{"compound": "O-covered Mo(110) (0.50 ML, threefold sites, 2×1)", "system": "surface Mo atom (bonded to 2 O and 10 Mo, and to C of the adsorbate; 0.9 Å below the adsorbate-free surface's top heavy atom) beside intact adsorbed hexafluoroacetylacetone (enol), surface coverage 0.89 nm⁻²", "method": "RPBE ΔSCF on r2SCAN+rVV10 geometries", "remark": "its lab check passed, but had no case like this; at best metastable, as a reacted form is lower", "Mo 3d5/2 binding energy (referenced to the Fermi level, calibrated to one measured line) [eV]": 228.25, "ΔBE(Mo 3d5/2) vs. the substrate peak [eV]": 0.36}